Computed values

antifluorite PbMg2
functional: rVV10
lattice parameter a: 6.952 Å
experiment: a = 6.836 Å (antifluorite, 298 K)

BaMnF4 (space group Cmc21)
functional: HSE06+D3
calculated minimum direct band gap: 5.26 eV